First-principles data

Within r²SCAN-D4//ωB97X-D3(BJ), the gas-phase dissociative electron attachment e⁻ + GaMe(nBu) → GaMe + nBu⁻ (remark: not checked against measurements) is found to have a thermochemical threshold energy at 0 K of 1.44 eV.

SiI2N(C(CH3)(NCH(CH3)2))(CH(CH3)2)* → SiIN(C(CH3)(NCH(CH3)2))(CH(CH3)2)* + I* on the Ni/Si-terminated NiSi(111) surface was studied in optB88-vdW//rev-vdW-DF2 (remark: the same calculation in rev-vdW-DF2 missed its lab check; the saddle has no imaginary mode on a rigid slab; close to its periodic image, so may depend on the cell's size), where its activation barrier from the adsorbed reactant equals 0.08 eV.

a pair of neutral Y and Xe atoms in vacuum (lowest-energy electronic solution found, vs. two non-interacting atoms) was studied in scalar-relativistic ωB97M-V (remark: not checked against measurements), where its interaction energy (2.4 Å apart) equals 2.516 eV, its interaction energy (2.6 Å apart) equals 1.294 eV, its interaction energy (2.8 Å apart) equals 0.683 eV, its interaction energy (3 Å apart) equals 0.376 eV, its interaction energy (3.25 Å apart) equals 0.187 eV and its interaction energy (3.5 Å apart) equals 0.089 eV.

A C atom (in C3H9Si; bonded to 3 H and Si; one of 3 alike) of the adsorbed product of the step N-H* + SiMe3(NMe2) → N-SiMe3* + HNMe2 on (10-10)-oriented GaN whose outermost Ga atoms each carry one NH2 and whose outermost N atoms each carry one H (coverage 1.01 × 10¹⁴ cm⁻²) was studied in r²SCAN ΔSCF on r²SCAN+rVV10 geometries (remark: not checked against measurements; the product may have lower forms), where its core-level C 1s binding-energy shift (relative to C bonded to 3 H and Si in gaseous SiMe3(NMe2)) equals -1.44 eV, its initial-state part of the C 1s shift (relative to C bonded to 3 H and Si in gaseous SiMe3(NMe2)) equals -0.21 eV and its final-state (screening) part of the C 1s shift (relative to C bonded to 3 H and Si in gaseous SiMe3(NMe2)) equals -1.23 eV.

An O atom (bonded to 1 In, 1 Ga and 2 Zn; 3.28 Å from the defect) at an O vacancy (charge 0; the missing O was bonded to 3 In; nearest metals In at 1.8 Å, In at 2.3 Å, In at 2.3 Å, Ga at 3.6 Å and Zn at 3.6 Å) in low-density non-crystalline InGaZnO4 (mass density 5.53 g/cm³) was studied in r2SCAN (remark: not checked against measurements; a learned potential made the glass; with the core hole its sign may differ), where its initial-state O 1s binding-energy shift (relative to its element's mean in the defect-free film) equals 0.71 eV and its initial-state O 1s binding-energy shift (relative to the same atom without the defect) equals 0.12 eV.

an adlayer of tmm on Ru(0001) (1.02 nm² cell, tmm: trimethylenemethane) was studied in r²SCAN+rVV10//rev-vdW-DF2, where its mean formation energy per adsorbate (1.0 per nm², against CH4(g) and H2(g)) equals 2.30 eV, its mean formation energy per adsorbate (2.0 per nm², against CH4(g) and H2(g)) equals 2.47 eV, its mean formation energy per adsorbate (2.9 per nm², against CH4(g) and H2(g)) equals 2.56 eV and its mean formation energy per adsorbate (3.9 per nm², against CH4(g) and H2(g)) equals 2.75 eV.

Within transition-state theory on HSE06-D3(BJ)//r²SCAN+rVV10, the reaction SiHCl3(g) → SiCl3* + H* (dissociative adsorption) at two top atoms that surface each other across a trough (bare Si and bare Si) on hydrogen-passivated silicon (110) surface outside the reaction site (surface supercell of 1.25 nm²) (remark: r2SCAN+rVV10 missed its lab check on barriers) is found to have a log10 of the rate constant of crossing the barrier in s⁻¹ (from the adsorbed state, 800 °C) of 11.7 and a log10 of the rate constant of crossing the barrier in s⁻¹ (from the adsorbed state, 1000 °C) of 11.8.

the third transition state in the aqueous cleavage of the Ge-N bond of Ge(OH)3-NH2 (a cluster model of the oxidised surface of a nitride of Ge) by HF2⁻ (3 further explicit waters, etchant at 1 mol/L, associative path; at this point: Ge-N breaks) was studied in B3LYP-D4/C-PCM, where its Ge-N distance (bond to the leaving group) equals 2.947 Å and its magnitude of the imaginary frequency equals 110 cm-1.

The reaction Ru(chd)(CO)3 → RuC9H8O3* (in which its Ru-C bond parts; Ru(chd)(CO)3 = tricarbonyl(1,3-cyclohexadiene)ruthenium) on clean Pt(111) (supercell area of 1.07 nm²) was studied in rev-vdW-DF2//r²SCAN+rVV10 (remark: not checked against measurements; its electronic state is in doubt), where its reaction energy (from the separated reactants to the adsorbed products) equals -2.33 eV.

the gas-phase reaction Se(OiPr)2 → SeH(OiPr) + Me2CO was studied in transition-state theory on CCSD(T)//PBE0-D3(BJ) (remark: not checked against measurements), where its log10 of the high-pressure rate constant in s⁻¹ (200 °C) equals -12.1, its log10 of the high-pressure rate constant in s⁻¹ (300 °C) equals -7.6 and its log10 of the high-pressure rate constant in s⁻¹ (400 °C) equals -4.5.

Within a collision-limit estimate on CCSD(T)//PBE0-D3(BJ) with Lindemann falloff, the gas-phase reaction CH2CCH2 → CH2CCH + H (remark: not checked against measurements) is found to have a log10 of an upper bound on the rate constant in s⁻¹ (300 °C, in 100 Pa of N2) of -18.0.

Within DLPNO-CCSD(T)/CBS//B3LYP-D4 plus ωB97M-V/SMD solvation with no outer waters, the complexation reaction [CrO2(OH)2] + H2O2 ⇌ [CrO2(O2)(H2O)] + H2O in aqueous medium (ligand, in any protonation state: peroxide) (remark: not checked against measurements, and ωB97M-V/SMD's mean absolute error on binding constants is 8.1 log units; a large T1 diagnostic) is found to have a log10 of the equilibrium constant at 25 °C of 6.7.